DFT results

r2SCAN meta-GGA gives Mo2Co3Ir3 (Amm2) a density of states at the Fermi level of 0.61 per eV per atom.
r2SCAN meta-GGA gives intermetallic La3Ag3Al (C2/m) a density of states at the Fermi level of 0.96 per eV per atom.
r2SCAN meta-GGA predicts that zirconium rhodium silicide (Zr4RhSi) (P4/mcc) has a density of states at the Fermi level of 0.89 per eV per atom.
r2SCAN meta-GGA gives intermetallic Sr2Ag2Au (C2/m) a density of states at the Fermi level of 0.44 per eV per atom.
r2SCAN meta-GGA gives SrAu3Sn3 (Pmmn) a density of states at the Fermi level of 0.32 per eV per atom.
r2SCAN meta-GGA predicts that half-Heusler CoVSb has a density of states at the Fermi level of 0.96 per eV per atom.
r2SCAN meta-GGA predicts that Ce3CBi (Pm-3m) has a density of states at the Fermi level of 1.44 per eV per atom.
r2SCAN meta-GGA gives Mg5Zn4Ga (P4/mmm) a density of states at the Fermi level of 0.29 per eV per atom.
r2SCAN meta-GGA gives Au8Zn3Al2 (Cmmm) a density of states at the Fermi level of 0.30 per eV per atom.
r2SCAN meta-GGA predicts that rubidium americium oxide (Rb2Am3O6) (C2/m) has a density of states at the Fermi level of 0.34 per eV per atom.
r2SCAN meta-GGA gives lanthanum cobalt tin antimonide (La4CoSnSb) (Cmcm) a density of states at the Fermi level of 0.46 per eV per atom.
r2SCAN meta-GGA predicts that manganese iron silicide (Mn5Fe5Si6) (Amm2) has a density of states at the Fermi level of 0.55 per eV per atom.